First-principles data

Compound, Space group, Case, Theory, Remark, Result
MgCd3Se4, Amm2, +1.5% uniaxial strain along [100], revPBE, -, "hole mass (harmonic mean over directions) 0.282 m_e; energy relative to the unstrained cell 0.857 meV/atom; uniaxial stress, positive in tension 0.622 GPa"
zinc gallium aluminum oxide ZnGaAlO4, No. 74, +1.2% isotropic strain within the (001) plane, PBEsol, doubtful, hole mass (harmonic mean over directions) 1.524 m_e
Mg4As2O9, No. 147, under an applied pressure of 4 GPa, PBE, doubtful, hole mass (harmonic mean over directions) 2.368 m_e
ordered AlTe0.5Se0.5, No. 156, -, r2SCAN+D3(BJ), -, hole mass (harmonic mean over directions) 0.431 m_e
hafnium oxysulfide, No. 198, -, revPBE, -, hole mass (harmonic mean over directions) 0.607 m_e
As3N5, No. 44, -2.4% isotropic strain within the (100) plane, PBEsol+D3(BJ), -, hole mass (harmonic mean over directions) 1.295 m_e
Zn7S6Se, No. 44, -0.5% isotropic strain within the (001) plane, LDA, -, "hole mass (harmonic mean over directions) 0.411 m_e; energy relative to the unstrained cell 0.262 meV/atom; mean in-plane stress, positive in tension -0.451 GPa"
Ba2ZnTeO6, No. 225, -2% isotropic strain within the (001) plane, BLYP, doubtful, hole mass (harmonic mean over directions) 1.231 m_e
cadmium tin magnesium oxide Cd2SnMgO4, No. 99, -, PBE, doubtful: the gap is so narrow that the bands may be inverted, hole mass (harmonic mean over directions) 1.728 m_e
manganese diiodide, No. 12, "under uniaxial strain of +3.6% in the [010] direction, other dimensions fixed", rev-vdW-DF2, doubtful, hole mass (harmonic mean over directions) 0.734 m_e
ordered K0.5Rb0.5YCdAs2, No. 8, -1.5% isotropic strain within the (001) plane, PBE, -, hole mass (harmonic mean over directions) 0.413 m_e
YAl2BN4, No. 8, under an applied pressure of 6 GPa, r2SCAN+rVV10, -, hole mass (harmonic mean over directions) 0.779 m_e
Li2SbOF5, P31, -, PBE, doubtful, hole mass (harmonic mean over directions) 5.278 m_e
ordered Ge0.125Si0.875C, No. 156, under uniaxial strain of +1% in the [0001] direction, GFN1-xTB (tight binding), -, "hole mass (harmonic mean over directions) 0.980 m_e; energy relative to the unstrained cell 1.450 meV/atom; uniaxial stress, positive in tension 4.060 GPa"
ordered Mg0.875Zn0.125Se, No. 65, -, PBE+U, doubtful, hole mass (harmonic mean over directions) 0.642 m_e
MgZn3O4, Amm2, -, SCAN, -, hole mass (harmonic mean over directions) 0.713 m_e